DFT results

We ran HSE on the Y_Hf-Sn_Hf associate in monoclinic HfO2 (charge 0, spin 1/2, about C1 symmetry, nucleus: O with 1 Sn at 2.01 Å, 1 Hf at 2.10 Å, 1 O at 2.23 Å and 1 Y at 2.39 Å, 2.23 Å from the atom with the most spin) and found that its site-projected net spin of p character (PAW sphere) is 0.307 electrons.